DFT results

KPbYBr6 (P-31c) by r2SCAN+rVV10 => mean Bader charge (K) 0.86 e, mean Bader charge (Pb) 1.22 e, mean Bader charge (Y) 2.10 e, mean Bader charge (Br) -0.70 e
Ni9ZnSi2 (P4/mmm) by r2SCAN => mean Bader charge (Ni) -0.14 e, mean Bader charge (Zn) 0.32 e, mean Bader charge (Si) 0.46 e
NbTi2ScN4 (P2/m, #10) by r2SCAN => mean Bader charge (Sc) 1.76 e, mean Bader charge (Ti) 1.86 e, mean Bader charge (Nb) 1.87 e, mean Bader charge (N) -1.84 e
AlPd2Ca2 (C2/c, #15) by r2SCAN => mean Bader charge (Ca) 1.36 e, mean Bader charge (Pd) -1.78 e, mean Bader charge (Al) 0.86 e
C17H10N4O5 (C2/c, #15) by r2SCAN+rVV10 => mean Bader charge (C) 0.37 e, mean Bader charge (H) 0.31 e, mean Bader charge (O) -1.23 e, mean Bader charge (N) -0.81 e
YNi4Sn2 (I4/mcm) by r2SCAN => mean Bader charge (Y) 1.68 e, mean Bader charge (Ni) -0.47 e, mean Bader charge (Sn) 0.10 e
NbTiBaNaO6 (F-43m, #216) by r2SCAN => mean Bader charge (Na) 0.91 e, mean Bader charge (Ba) 1.58 e, mean Bader charge (Ti) 2.36 e, mean Bader charge (Nb) 2.85 e, mean Bader charge (O) -1.28 e
IrSr2Ba (Cmcm, #63) by r2SCAN+rVV10 => mean Bader charge (Ba) 0.75 e, mean Bader charge (Sr) 0.86 e, mean Bader charge (Ir) -2.46 e
GaCo2Sm6 (Immm, #71) by r2SCAN => mean Bader charge (Sm) 0.86 e, mean Bader charge (Co) -1.62 e, mean Bader charge (Ga) -1.89 e
Bi4Po2O9Br2 (P4mm, #99) by r2SCAN+rVV10 => mean Bader charge (Bi) 1.96 e, mean Bader charge (Po) 2.33 e, mean Bader charge (O) -1.23 e, mean Bader charge (Br) -0.72 e
Zn7Co (Fm-3m, #225) by r2SCAN => mean Bader charge (Co) -0.13 e, mean Bader charge (Zn) 0.02 e
Ni3PdTe8 (C2/m) by r2SCAN+rVV10 => mean Bader charge (Ni) 0.08 e, mean Bader charge (Pd) -0.19 e, mean Bader charge (Te) -0.01 e
AlIrTi4 (C2/m, #12) by r2SCAN => mean Bader charge (Ti) 0.76 e, mean Bader charge (Ir) -2.27 e, mean Bader charge (Al) -0.67 e
Ga3Zr2Hf4N3 (C2/c, #15) by r2SCAN => mean Bader charge (Hf) 1.57 e, mean Bader charge (Zr) 1.53 e, mean Bader charge (Ga) -1.13 e, mean Bader charge (N) -1.99 e
WNaCsS4 (P21/m, #11) by r2SCAN+rVV10 => mean Bader charge (Cs) 0.84 e, mean Bader charge (Na) 0.88 e, mean Bader charge (W) 1.81 e, mean Bader charge (S) -0.88 e
Cs6HI3Cl2 (C2/m, #12) by r2SCAN+rVV10 => mean Bader charge (Cs) 0.82 e, mean Bader charge (H) -0.78 e, mean Bader charge (I) -0.81 e, mean Bader charge (Cl) -0.86 e